[r2SCAN+rVV10] Mg-Sc-Pd compound Mg2ScPd (F-43m), (110) surface, slab thickness = 7.1 Å: calculated electronic band gap = 0.0 eV
[hybrid DFT (HSE06)] Sr-Au-Zn compound SrAu5Zn (I-4m2), (100) surface, slab thickness = 3.6 Å: work function Φ = 4.7 eV
[DFT (r2SCAN)] Nb-Co-Ni compound Nb4Co5Ni3 (Pm) (remark: doubtful: it includes the strain energy of another functional's geometry): ΔE_f = -0.1 eV/atom
[PET-OMat-S (machine-learned potential)] ZnLaAsN (R3m): volume per atom = 21 Å^3/atom
[rev-vdW-DF2] Ca3Pd2 (R-3), neutral Ca vacancy (4-fold site), 30-atom cell: N(E) within ~0.4 eV of E_F = 0.442 states/eV per atom
[DFT-PBEsol] δ-Al3Pd2 (P-3m1), Zn_Pd defect, 1 out of 18: N(E) within ~0.4 eV of E_F = 0.231 states/eV per atom
[AM05] TaNbSn (I4mm), neutral Nb-on-Ta antisite, 27-atom cell, from the pure elements (remark: doubtful: it includes the strain energy of another functional's geometry): E_form = -0.2 eV
[hybrid DFT (HSE06)] Ti-Nb-Co compound Ti2NbCo3 (Imma), (001) surface, slab thickness = 11.7 Å: calculated electronic band gap = 0.0 eV
[DFT (LDA)] MgB7 (magnesium boride) (Imma), Y_Mg defect (12-fold site), 1 out of 4 (remark: doubtful: it includes the strain energy of another functional's geometry): substitution energy E_sub = 0.9 eV
[HISS] SrMg6La5, (001) film, about 8 Å thick ({110} on the underlying cubic axes): calculated electronic band gap = 0.0 eV
[SevenNet-l3i5 (machine-learned potential)] Ru-Pt-Ni compound Ru3Pt2Ni (P3m1): lowest zone-center optical phonon frequency (negative if imaginary) = 45.72 1/cm
[rev-vdW-DF2] WRh (Pmma), (100) surface, 13.2 Å film: N(E) within ~0.2 eV of E_F = 0.748 states/eV per atom
[DFT (r2SCAN)] HfGe (Fm-3m), neutral O interstitial, 32-atom cell: maximum host-atom displacement Δr_max = 0.491 angstrom
[DFT (r2SCAN)] Ca-Mg-Ag-Al compound Ca2MgAg4Al3 (P-4m2), Mn_Mg defect, 1 out of 4: N(E) within ~0.4 eV of E_F = 0.485 states/eV per atom, spin polarization P close to the Fermi level = -1.89 %, net spin magnetic moment per cell = 4.097 μB, highest spin moment of any atom = 4.305 μB
[DFT (r2SCAN)] La-Y-In compound La3YIn4 (P4/mmm), Zn_In defect (8-fold site), 1 out of 16: unit-cell edge length a = 3.881 angstrom, c-axis lattice parameter = 15.70 angstrom, average bond length at the dopant site (8 nearest neighbors) = 3.345 angstrom, relative change in volume per atom = -0.873 %
[HSEsol] ZrCu2SSeTe (C2/m), (001) surface, slab thickness = 21.1 Å: electron affinity (EA) = 3.7 eV